Simulation summary

formula	case	functional	result
transition structure for gas-phase silyl-group transfer between TaCl5 and SiH2Cl2 to form Ta(SiHCl2)Cl4 and HCl	singlet path	ωB97X-D3(BJ)	magnitude of the imaginary vibrational frequency 350 cm-1; Hirshfeld partial charge summed over the first reactant's atoms 0.03 e
transition state of the gas-phase reaction HfCp2Cl2 + SiH3OH → Hf(OSiH3)CpCl2 + CpH	singlet path; second reactant: a molecular model of a lone silanol, in its smallest model; surface modeled: silica	ωB97X-D3(BJ)	magnitude of the imaginary vibrational frequency 1186 cm-1; Hirshfeld partial charge summed over the first reactant's atoms 0.09 e
transition state of the gas-phase oxidative addition Ir(C2H4)Cp + CH3CH2I → Ir(C2H4)(C2H5)CpI	singlet path	ωB97X-D3(BJ)	magnitude of the imaginary vibrational frequency 448 cm-1; Hirshfeld partial charge summed over the first reactant's atoms -0.09 e
gas-phase TS connecting the reactants MoCl5 and Si(OCH3)(OSiH3)3 with the products Mo(CH3O)Cl4 and SiCl(OSiH3)3	doublet path; second reactant: a molecular model of a methoxy group; surface modeled: silica	ωB97X-D3(BJ)	magnitude of the imaginary vibrational frequency 51 cm-1; Hirshfeld partial charge summed over the first reactant's atoms 0.06 e; fragment spin population of reactant 1 0.99
the transition state of the gas-phase abstraction Ru(PhEt)(chd) + H → Ru(cyclo[C(CH2CH2)CHCHCHCHCH])(chd) + H2	doublet path; PhEt: ethylbenzene, chd: 1,3-cyclohexadiene	ωB97X-D3(BJ)	magnitude of the imaginary vibrational frequency 1343 cm-1; Hirshfeld partial charge summed over the first reactant's atoms 0.03 e; fragment spin population of reactant 1 0.61
transition state of the gas-phase protolysis Pt(CH3)2(cod) + CH3OH → Pt(CH3O)(CH3)(cod) + CH4	singlet path; cod: 1,5-cyclooctadiene	ωB97X-D3(BJ)	magnitude of the imaginary vibrational frequency 1362 cm-1; Hirshfeld partial charge summed over the first reactant's atoms 0.19 e
gas-phase TS connecting the reactants HfI4 and SiH3OH with the products Hf(OSiH3)I3 and HI	singlet path; second reactant: a molecular model of a lone silanol, in its smallest model; surface modeled: silica	ωB97X-D3(BJ)	magnitude of the imaginary vibrational frequency 718 cm-1; Hirshfeld partial charge summed over the first reactant's atoms 0.07 e
the transition state of the gas-phase silylation MoH2Cp2 + SiH4 → MoH2(SiH3)Cp + CpH	triplet path	ωB97X-D3(BJ)	magnitude of the imaginary vibrational frequency 651 cm-1; length of the additional Mo-H bond between the two reactants 1.74 Å; MBO(Mo–H) for the additional bond between reactants 1 and 2 0.44; length of the additional H-Si bond between the two reactants 1.97 Å; MBO(H–Si) for the additional bond between reactants 1 and 2 0.25; Hirshfeld partial charge summed over the first reactant's atoms 0.16 e
the transition state of the gas-phase ligand exchange SiH3N(CH3)2 + Al(CH3)2Cl → SiH2ClN(CH3)2 + AlH(CH3)2	singlet path	ωB97X-D3(BJ)	magnitude of the imaginary vibrational frequency 83 cm-1; length of the additional Si-Al bond between the two reactants 2.95 Å; MBO(Si–Al) for the additional bond between reactants 1 and 2 0.13; Hirshfeld partial charge summed over the first reactant's atoms 0.01 e
transition state for gas-phase oxidative addition of H2 to RhCl(PF3)2 to give RhH2Cl(PF3)2	singlet path, step 2 of 2	ωB97X-D3(BJ)	magnitude of the imaginary vibrational frequency 432 cm-1; Hirshfeld partial charge summed over the first reactant's atoms 0.03 e
transition state of the gas-phase ligand exchange WH2Cp2 + SiH2Cl2 → WHCp2Cl + SiH3Cl	singlet path	ωB97X-D3(BJ)	magnitude of the imaginary vibrational frequency 256 cm-1; length of the additional W-Si bond between the two reactants 3.53 Å; MBO(W–Si) for the additional bond between reactants 1 and 2 0.15; Hirshfeld partial charge summed over the first reactant's atoms 0.52 e
the transition state of the gas-phase ligand exchange SiH3N(CH3)2 + Al(CH3)3 → SiH3CH3 + Al(N(CH3)2)(CH3)2	singlet path	ωB97X-D3(BJ)	magnitude of the imaginary vibrational frequency 290 cm-1; length of the additional Si-Al bond between the two reactants 2.79 Å; MBO(Si–Al) for the additional bond between reactants 1 and 2 0.16; Hirshfeld partial charge summed over the first reactant's atoms -0.01 e
transition state of the gas-phase reaction Ru(chd)(CO)2 + SiF(OH)(OSiH3)2 → RuH(OSiF(OSiH3)2)(chd)(CO)2	singlet path; second reactant: a molecular model of a silanol beside a fluoride; surface modeled: silica; chd: 1,3-cyclohexadiene	ωB97X-D3(BJ)	magnitude of the imaginary vibrational frequency 1166 cm-1; Hirshfeld partial charge summed over the first reactant's atoms 0.35 e
GeH4 + AlCl3 → GeH3Cl + AlHCl2 ligand-exchange transition state in the gas phase	singlet path	ωB97X-D3(BJ)	magnitude of the imaginary vibrational frequency 253 cm-1; length of the additional Ge-Al bond between the two reactants 3.00 Å; MBO(Ge–Al) for the additional bond between reactants 1 and 2 0.18; Hirshfeld partial charge summed over the first reactant's atoms 0.15 e
the transition state of the gas-phase protolysis WH2Cp2 + HCOOH → WH2(HCOO)Cp + CpH	singlet path	ωB97X-D3(BJ)	magnitude of the imaginary vibrational frequency 262 cm-1; length of the additional W-H bond between the two reactants 2.35 Å; MBO(W–H) for the additional bond between reactants 1 and 2 0.14; Hirshfeld partial charge summed over the first reactant's atoms 0.51 e
abstraction TS for HfI4(g) + CH3(g) → HfI3(g) + CH3I(g)	doublet path	ωB97X-D3(BJ)	magnitude of the imaginary vibrational frequency 227 cm-1; Hirshfeld partial charge summed over the first reactant's atoms -0.02 e; fragment spin population of reactant 1 0.64
TS of the protolysis NbBr5(g) + N2H4(g) → Nb(NH2NH)Br4(g) + HBr(g)	singlet path, step 2 of 2	ωB97X-D3(BJ)	magnitude of the imaginary vibrational frequency 633 cm-1; Hirshfeld partial charge summed over the first reactant's atoms -0.25 e
transition state of the gas-phase reaction Si(CH3)2(N(CH3)2)2 + Si(OCH3)(OSiH3)3 → Si(CH3)2(OCH3)(N(CH3)2) + Si(OSiH3)3(N(CH3)2)	singlet path; second reactant: a molecular model of a methoxy group; surface modeled: silica	ωB97X-D3(BJ)	magnitude of the imaginary vibrational frequency 60 cm-1; Hirshfeld partial charge summed over the first reactant's atoms 0.16 e
the transition state of the gas-phase ligand exchange Ru(EtCp)(dmpd) + Al(CH3)3 → Ru(EtCp)(CH3) + Al(dmpd)(CH3)2	singlet path, step 1 of 2; dmpd: 2,4-dimethylpentadienyl	ωB97X-D3(BJ)	magnitude of the imaginary vibrational frequency 84 cm-1; Hirshfeld partial charge summed over the first reactant's atoms 0.32 e
SiCl4 + AlH3 → SiHCl3 + AlH2Cl ligand-exchange transition state in the gas phase	singlet path, step 1 of 2	ωB97X-D3(BJ)	magnitude of the imaginary vibrational frequency 209 cm-1; length of the additional Si-Al bond between the two reactants 3.09 Å; MBO(Si–Al) for the additional bond between reactants 1 and 2 0.12; Hirshfeld partial charge summed over the first reactant's atoms 0.12 e
transition state of the gas-phase reaction SiCl3(CH2CH2CH3) + cyclo[NHSiH2NHSiH2] → SiCl2(CH2CH2CH3)(cyclo[NSiH2NHSiH2]) + HCl	singlet path; second reactant: a molecular model of a silazane ring of two Si; surface modeled: silicon nitride	ωB97X-D3(BJ)	magnitude of the imaginary vibrational frequency 127 cm-1; Hirshfeld partial charge summed over the first reactant's atoms -0.28 e
transition state of the gas-phase silylation Ta(N(CH3)2)5 + SiH4 → Ta(N(CH3)2)4(SiH3) + HN(CH3)2	singlet path	ωB97X-D3(BJ)	magnitude of the imaginary vibrational frequency 1380 cm-1; length of the additional Ta-H bond between the two reactants 2.06 Å; MBO(Ta–H) for the additional bond between reactants 1 and 2 0.21; Hirshfeld partial charge summed over the first reactant's atoms 0.12 e
transition state of the gas-phase oxidative addition MoCp2 + CH4 → MoH(CH3)Cp2	singlet path	ωB97X-D3(BJ)	magnitude of the imaginary vibrational frequency 872 cm-1; Hirshfeld partial charge summed over the first reactant's atoms 0.07 e
Si(CH3)4 + SiH2Cl2 → SiCl(CH3)3 + SiH2ClCH3 ligand-exchange transition state in the gas phase	singlet path	ωB97X-D3(BJ)	magnitude of the imaginary vibrational frequency 180 cm-1; interatomic distance of the additional Si···Si contact between the reactants 2.96 Å; bond order from Mayer analysis of the extra Si···Si contact between the two reacting species 0.13; Hirshfeld partial charge summed over the first reactant's atoms 0.33 e